HSE06 hybrid DFT predicts that RbBiO2 (#15) has a computed lowest direct bandgap of 3.169 eV.
DFT (PBEsol) predicts that AgTaO3 (silver tantalate) (#221) has a computed lowest direct bandgap of 2.146 eV.